Calculated properties

Compound, Symmetry, Case, Functional, Result
Mg2LaAg, F-43m, "Zn substituting for Mg (next to 4 Ag and 4 Mg), 1 in 16", DFT (PBEsol), density of states within about 0.4 eV of the Fermi energy 0.561 states/eV per atom
Sr3MnN3, P63/m, -, WC, density of states within about 0.4 eV of the Fermi energy 0.460 states/eV per atom; near-EF spin polarization 56.13 %; largest local spin magnetic moment μ_spin 1.155 Bohr magnetons
Y4Pd3Ge, "Pmm2, orthorhombic", "neutral Y vacancy defect (next to 4 Ge and 3 Pd), supercell size: 32 atoms", r2SCAN+SOC, density of states within about 0.4 eV of the Fermi energy 0.626 states/eV per atom
CuAu-type NbIr, -, "Ni replacing Ir, 1/16 substitution", hybrid DFT (HSE06), density of states within about 0.4 eV of the Fermi energy 0.617 states/eV per atom